monoclinic Ba1 Cu1 Fe1 Ga5 in C2/m by r2SCAN => near-Fermi-level density of states (DOS, window half-width ≈ 0.4 eV) 0.398 states/eV per atom, spin polarization near the Fermi level -26.82 %, largest on-site spin moment 2.075 μ_B
LaPdCd in P31m, neutral Cd-on-La antisite, 27-atom cell by optPBE-vdW => near-Fermi-level density of states (DOS, window half-width ≈ 0.4 eV) 0.688 states/eV per atom
rhombohedral Al8 C3 N4 in R-3m, Fe dopant on an Al site (next to 1 C and 3 N), 1 in 24 by LDA => near-Fermi-level density of states (DOS, window half-width ≈ 0.4 eV) 0.117 states/eV per atom, spin polarization near the Fermi level 15.42 %, net μ_spin per cell 4.717 μ_B, largest on-site spin moment 3.634 μ_B
CaY2ZrAs4 in P2/m, neutral Ca vacancy, 32-atom cell by SOGGA => near-Fermi-level density of states (DOS, window half-width ≈ 0.4 eV) 0.313 states/eV per atom
trigonal Au2 Ni1 Sc3 in P-3m1 by HSE06 => near-Fermi-level density of states (DOS, window half-width ≈ 0.4 eV) 0.537 states/eV per atom
cubic Ba1 In1 Pt4 in F-43m, neutral He interstitial defect, 24-atom cell by HSE06 => near-Fermi-level density of states (DOS, window half-width ≈ 0.4 eV) 0.275 states/eV per atom
orthorhombic C1 Si5 in Cmc21 by HSE12s (remark: doubtful: the average over energy may be far from the value at the Fermi level itself, and can even change the other way) => near-Fermi-level density of states (DOS, window half-width ≈ 0.4 eV) 0.034 states/eV per atom
La3CrO in Pm-3m by PBEsol => near-Fermi-level density of states (DOS, window half-width ≈ 0.4 eV) 1.006 states/eV per atom, spin polarization near the Fermi level 7.65 %, modulus of rigidity (Hill average) 24.95 GPa, E_VRH 66.41 GPa, elastic stiffness constant C11 110.4 GPa, elastic stiffness constant C12 42.94 GPa
monoclinic Al1 Nb5 in C2/m, Cd dopant on an Al site, 1 in 4 by PBEsol => near-Fermi-level density of states (DOS, window half-width ≈ 0.4 eV) 0.916 states/eV per atom
CaRu2P2 in I4/mmm, K substituting for Ca, 1 in 5 by HISS => near-Fermi-level density of states (DOS, window half-width ≈ 0.4 eV) 0.195 states/eV per atom
Mo3Cr in Pm-3n, neutral Cr vacancy, 32-atom cell by HSE06 => near-Fermi-level density of states (DOS, window half-width ≈ 0.4 eV) 0.543 states/eV per atom
rhombohedral La1 Lu1 O2 in R-3m, neutral vacant La site, 28-atom cell by r2SCAN => near-Fermi-level density of states (DOS, window half-width ≈ 0.4 eV) 0.272 states/eV per atom
cubic Mo1 Nb2 V1 in Fm-3m, neutral Mo-on-vanadium antisite defect, 32-atom cell by LDA => near-Fermi-level density of states (DOS, window half-width ≈ 0.4 eV) 1.188 states/eV per atom
VPd12 in Im-3, Zn substituting for Pd, 1 in 24 by r2SCAN+SOC => near-Fermi-level density of states (DOS, window half-width ≈ 0.4 eV) 1.056 states/eV per atom
ε-dititanium nitride, Ce dopant on a Ti site, 12.5% Ce by PBEsol => near-Fermi-level density of states (DOS, window half-width ≈ 0.4 eV) 0.862 states/eV per atom
orthorhombic ordered WGe0.75Si1.25 in Amm2, Bi dopant on a Si site (next to 3 Ge, 2 Si and 5 W), 1 in 15 by rSCAN => near-Fermi-level density of states (DOS, window half-width ≈ 0.4 eV) 0.165 states/eV per atom
Zr4AuGe in P4/mcc, Bi substituting for Ge, 1 in 4 by PBEsol => near-Fermi-level density of states (DOS, window half-width ≈ 0.4 eV) 0.907 states/eV per atom
gupeiite (triiron silicide), Pt dopant on a Si site, 1 in 8 by r2SCAN+rVV10 => near-Fermi-level density of states (DOS, window half-width ≈ 0.4 eV) 0.735 states/eV per atom, spin polarization near the Fermi level -45.77 %, net μ_spin per cell 56.02 μ_B, largest on-site spin moment 2.690 μ_B
tetragonal Ir1 Rh6 Zn1 in P4/mmm, Ru dopant on a Rh site (next to 4 Ir and 8 Rh), 1 in 24 by LDA => near-Fermi-level density of states (DOS, window half-width ≈ 0.4 eV) 1.086 states/eV per atom
monoclinic Pd1 Pt3 Te8 in C2/m by HISS => near-Fermi-level density of states (DOS, window half-width ≈ 0.4 eV) 0.274 states/eV per atom
tetragonal Al5 Pd1 Y1 in P4/mmm, neutral H interstitial defect, 28-atom cell by r2SCAN+SOC => near-Fermi-level density of states (DOS, window half-width ≈ 0.4 eV) 0.260 states/eV per atom
orthorhombic Al3 Ti4 in Cmmm by r2SCAN => near-Fermi-level density of states (DOS, window half-width ≈ 0.4 eV) 0.623 states/eV per atom
rhombohedral Mg4 Zn3 in R-3, Li dopant on a Mg site (next to 8 Mg and 6 Zn), 1 in 16 by r2SCAN => near-Fermi-level density of states (DOS, window half-width ≈ 0.4 eV) 0.279 states/eV per atom
orthorhombic Ge1 Hf1 Ni1 in Pnma by LDA => near-Fermi-level density of states (DOS, window half-width ≈ 0.4 eV) 0.407 states/eV per atom